Computed values

Crystal	Space group	Case	Method	Result
Ni$_4$SiGe	Pmn2$_1$, no. 31	-	HSE06 hybrid DFT	average DOS within approximately ±0.4 eV of the Fermi level 0.267 states/eV per atom
Co$_3$GeSi	Cmcm, no. 63	FM spin arrangement	WC	average DOS within approximately ±0.4 eV of the Fermi level 0.759 states/eV per atom; near-E$_F$ spin polarization -16.90 %; highest spin moment of any atom 0.570 Bohr magnetons
intermetallic Fe$_5$Co$_6$In	Immm, no. 71	(001) in-plane biaxial strain of -0.8%	BEEF-vdW	average DOS within approximately ±0.4 eV of the Fermi level 0.785 states/eV per atom; near-E$_F$ spin polarization -59.85 %; highest spin moment of any atom 2.767 Bohr magnetons
Ge$_2$Pb$_7$C$_3$	Cm, no. 8	-	N12	average DOS within approximately ±0.4 eV of the Fermi level 0.374 states/eV per atom